compound; space group; system; functional; remark; activation energy of diffusion at a fixed vacancy concentration [eV]
ScAl; Pm-3m; Sn migration by the vacancy mechanism, on Al's site, paired with a vacancy of Al; DFT (r2SCAN); "this method missed its lab check; the whole cell distorts, so it may depend on the cell's size; an upper bound"; 2.50
tetragonal Ru2Al3; I4/mmm; potassium diffusion via vacancies, substitutional on the Al site, paired with V_Al; DFT (r2SCAN); "this method missed its lab check; an upper bound"; 1.02
cubic HfC; Fm-3m; antimony diffusion via vacancies, substitutional on the C site, paired with V_C; optB86b-vdW on r2SCAN geometries; the same calculation in r2SCAN missed its lab check; 3.72
cubic Mo3Si; Pm-3n; rhenium diffusion via vacancies, substitutional on the Mo site, paired with V_Mo; RPBE on r2SCAN geometries; the same calculation in r2SCAN missed its lab check; 2.66
RuAl; Pm-3m; Ir migration by the vacancy mechanism, on Al's site, paired with a vacancy of Al; optB86b-vdW on r2SCAN geometries; "the same calculation in r2SCAN missed its lab check; an upper bound; the vacancy wasn't relaxed in its final electronic state"; 2.82
hexagonal WC; P-6m2; germanium diffusion via vacancies, substitutional on the W site, paired with V_W; PBEsol on r2SCAN geometries; the same calculation in r2SCAN missed its lab check; 2.85
NbB2; P6/mmm; W migration by the vacancy mechanism, on Nb's site, paired with a vacancy of Nb; RPBE on r2SCAN geometries; the same calculation in r2SCAN missed its lab check; 5.39
trigonal V2N; P-31m; palladium diffusion via vacancies, on the V sublattice, in a pair with one V vacancy; optB86b-vdW on r2SCAN geometries; the same calculation in r2SCAN missed its lab check; 2.22
hexagonal Ti5Si3; P6_3/mcm; iron diffusion via vacancies, substitutional on the Ti site, paired with V_Ti; PBEsol on r2SCAN geometries; "the same calculation in r2SCAN missed its lab check; a lower path may be missing"; 2.67
Nb4N3; I4/mmm; Sc migration by the vacancy mechanism, on Nb's site, paired with a vacancy of Nb; DFT (r2SCAN); this method missed its lab check; 3.68
hexagonal HfB2; P6/mmm; zirconium diffusion via vacancies, substitutional on the Hf site, paired with V_Hf; DFT (r2SCAN); "this method missed its lab check; may not be converged with the cell's size"; 6.65
orthorhombic TiSi; Pnma; cobalt diffusion via vacancies, substituting for Si, with an Si vacancy partner, cell setting b < c < a; RPBE on r2SCAN geometries; the same calculation in r2SCAN missed its lab check; 2.37